Computed values

- Ti2CBi2 (P63/mmc): DFT (r2SCAN) volume 20.9 Å³ per atom
- Mn3HF5 (I41md): r²SCAN+U volume 12.8 Å³ per atom
- Cs2AgTaS4 (Fddd): r²SCAN+rVV10 energy given off on taking up O2 5.17 eV per molecule, mass that the first step takes up as O2 4.6 %
- BaHgSiTe4 (I-4): HSE06+D3 net magnetic moment 0.00 μB per atom
- Rb2CuAuF8 (Fmmm): hybrid DFT (HSE06) computed band gap 3.43 eV
- NiFeSe2 (P4/nmm): DFT (r2SCAN) density 5.46 g/cm³, cohesive energy 3.91 eV/atom, states at Fermi level 0.548 per eV per atom
- EuRe2B6 (Cmmm): DFT (PBE) net magnetic moment 0.00 μB per atom
- Ra2LaReO6 (Fm-3m): hybrid DFT (HSE06) lead of parallel spins over the best other order -49 meV per magnetic atom
- Co3TeO6 (R3): r²SCAN+rVV10 (remark: the magnetic order is undecided) net magnetic moment 0.30 μB per atom
- RbSrCl3 (R-3): hybrid DFT (HSE06) computed least direct gap 6.64 eV
- CoS (F-43m), double counting: following, kelvin: 600: PBEsol+DMFT at 600 K magnetic ions' share of the states at the poorer edge of the gap by DMFT, taken as 0 if there is no gap or a wide band sets it 54 %
- stannite-type CuZn2GaS4: DFT (r2SCAN) formation energy -0.84 eV per atom